Task: estimate the HSE result for tetragonal Y₂ZnAl (space group P4/mmm) (remark: doubtful: it includes the strain energy of another functional's geometry).
Answer: E_f -0.46 eV/atom

Q: What does MACE-MPA-0 (machine-learned potential) give for hexagonal BaNi₃Li₂ (space group P6/mmm)?
A: The E_f is 0.06 eV/atom.

Q: What does GGA-PBEsol give for trigonal Si₃P₄ (space group P31c)?
A: The E_f is -0.02 eV/atom.

Q: What does MS2 give for SrCaGa2 (space group Amm2) (remark: doubtful: it includes the strain energy of another functional's geometry)?
A: The E_f is -0.40 eV/atom.

Task: estimate the rVV10 result for ZrPt3S8 (space group P-3m1).
Answer: E_f -0.70 eV/atom

Q: What does PET-OMat-S (machine-learned potential) give for orthorhombic V₂CN (space group Amm2)?
A: The E_f is -0.52 eV/atom.

Task: estimate the GGA-PBEsol result for cubic Ti₂MoRu (space group Fm-3m).
Answer: E_f -0.39 eV/atom

Q: What does r²SCAN give for Hf2CrRh (space group P4/mmm)?
A: The E_f is -0.44 eV/atom.

Q: What does vdW-DF-C09 give for cubic CaAgLaGa (space group F-43m)?
A: The E_f is -0.44 eV/atom.

Task: estimate the r²SCAN result for orthorhombic MgCuAl (space group Imma).
Answer: E_f -0.21 eV/atom

Task: estimate the AM05 result for monoclinic Ag₂SnSTeSe (space group Cc).
Answer: E_f -0.11 eV/atom

Task: estimate the PET-MAD-S 1.6 (machine-learned potential) result for rhombohedral ordered Ga₀.₅Al₀.₅As (space group R-3m).
Answer: E_f -0.14 eV/atom

Task: estimate the RPA@r2SCAN result for tetragonal LaAu₂Pb₂ (space group I4/mmm).
Answer: E_f -0.30 eV/atom

Task: estimate the PBEsol+D3(BJ) result for trigonal GaInAsBi (space group P3m1) (remark: doubtful: it includes the strain energy of another functional's geometry).
Answer: E_f 0.03 eV/atom

Task: estimate the LDA result for trigonal ordered Hf₀.₅Zr₀.₅STe (space group P3m1).
Answer: E_f -1.27 eV/atom

Task: estimate the r²SCAN result for orthorhombic CaMgY₄O₈ (space group Amm2).
Answer: E_f -3.49 eV/atom

Q: What does PET-OMat-S (machine-learned potential) give for tetragonal CuGa₄AlTe₈ (space group P-42m)?
A: The E_f is -0.33 eV/atom.

Q: What does HSE give for InGaAl2N4 (space group Cm)?
A: The E_f is -0.81 eV/atom.

Q: What does LDA give for rhombohedral ordered Cd₀.₂₅Mg₀.₇₅S₀.₇₅Se₀.₂₅ (space group R3m)?
A: The E_f is -1.23 eV/atom.

Task: estimate the PET-OMat-S (machine-learned potential) result for rhombohedral ordered Sn₀.₉Si₀.₁ (space group R3m).
Answer: E_f 0.06 eV/atom

Q: What does GGA-PBEsol give for Cd2SSe (space group Pmn21)?
A: The E_f is -0.60 eV/atom.

Q: What does r2SCAN+rVV10 give for Au2SnS2Se (space group Cmc21)?
A: The E_f is -0.23 eV/atom.

Q: What does r²SCAN give for orthorhombic Ti₂Ni₂Ga (space group Cmmm)?
A: The E_f is -0.45 eV/atom.

Q: What does r2SCAN+D3(BJ) give for rhombohedral BaSr₂Lu₄O₉ (space group R3)?
A: The E_f is -3.56 eV/atom.

Task: estimate the optB88-vdW result for rhombohedral Ga₅N₂P₂As (space group R3m) (remark: doubtful: it includes the strain energy of another functional's geometry).
Answer: E_f -0.22 eV/atom

Task: estimate the LDA result for hexagonal TaInSe₂ (space group P-6m2).
Answer: E_f -0.68 eV/atom

Task: estimate the GGA-PBEsol result for triclinic Ba₂SrGa₃ (space group P-1).
Answer: E_f -0.41 eV/atom

Q: What does HSE give for orthorhombic CaGaSi (space group Pmmm)?
A: The E_f is -0.45 eV/atom.

Q: What does vdW-DF3-opt2 give for trigonal CaInGeH (space group P3m1)?
A: The E_f is -0.35 eV/atom.

Task: estimate the HSE result for hexagonal MnAgGa (space group P6₃/mmc) (remark: doubtful).
Answer: E_f -0.06 eV/atom

Q: What does PBEsol+SOC give for Sr2RuRhGe2 (space group P-4m2) (remark: doubtful: it includes the strain energy of another functional's geometry)?
A: The E_f is -0.60 eV/atom.

Task: estimate the r²SCAN result for trigonal InGa₅Sb₆ (space group P31m).
Answer: E_f -0.22 eV/atom